First-principles data

| Formula | Symmetry | Method | Formation enthalpy [eV/atom] |
|---|---|---|---|
| Al$_{4}$Ge$_{3}$ | Imm2 | r²SCAN | 0.0 |
| GaFeN$_{2}$ | P3m1 | r²SCAN | -0.3 |